Compound, Case, Theory, Remark, Thermodynamic energy threshold E_thr at 0 K [eV]
gas-phase dissociative ionization e⁻ + InMe(OH)2 → InMe(OH)⁺ + OH + 2 e⁻, -, CCSD(T)//ωB97X-D3(BJ), not checked against measurements, 10.50
WCl⁺ + NH2⁻ channel in the electron-impact ion-pair dissociation of gas-phase WCl(NH2), -, CCSD(T)//ωB97X-D3(BJ), not checked against measurements; a ground state's spin is unsure, 11.37
gas-phase dissociative electron attachment e⁻ + HfCp(NH2)2 → HfCp(NH2)⁻ + NH2, -, r²SCAN-D4//ωB97X-D3(BJ), not checked against measurements, 4.10
the gas-phase ion-pair formation e⁻ + SiF3(dmp) → SiF2(dmp)⁺ + F⁻ + e⁻, dmp: 3-dimethylaminopropyl, ωB97M-V//ωB97X-D3(BJ), not checked against measurements, 7.91